Computed values

crystal  symmetry  system  theory  result
tetragonal Rb8In27Sb19  P-4  -  HSE06  calculated energy gap 0.45 eV
hexagonal ScAlO3  P63/mmc  -  r²SCAN  r2SCAN electronic dielectric constant 3.76
HgCdTe2  R3m  -  HSE06  calculated energy gap 0.53 eV
(NO)(B2F7)  P1  (010) surface  r²SCAN+rVV10  surface energy σ 0.21 J m-2
rhombohedral CuBe4CoO6  R3m  -  r²SCAN+U  formation energy from the elements -2.37 eV atom⁻¹
triclinic AgMgBe2AlTe5  P1  -  DD-RSH-CAM with spin-orbit coupling  calculated energy gap 2.84 eV
hexagonal KCuSn2Te3  P63mc  -  HSEsol  V/N 30.4 Å^3/atom
trigonal Hf2Nb  P-3m1  -  r²SCAN  net magnetization 0.00 Bohr magnetons per atom